DFT results

Crystal	Space group	Case	Method	Result	observed
NiFe	R-3m	+1.5% biaxial strain in the (0001) plane	RPBE	net magnetic moment μ 1.6 μB/atom	unstrained Fe0.5Ni0.5 (alloy, Fm-3m): saturation moment per atom = 1.56 μB (single crystal, 300 K, disordered, volume magnetization)
RbMg2AsSe	I-4m2	-1% biaxial strain in the (001) plane	DFT (PBEsol)	lowest ω_opt(Γ) (< 0 if imaginary) 27.99 cm-1	-
Cu2GaAlO4	P-3m1	+1% biaxial strain in the (0001) plane	DFT (PBEsol)	electron effective mass m* 0.54 mₑ	-
Cd3 Se1 Te2	#156	-	PET-OMat-S+D3(BJ) (machine-learned potential)	formation energy per atom -0.4 eV/atom	-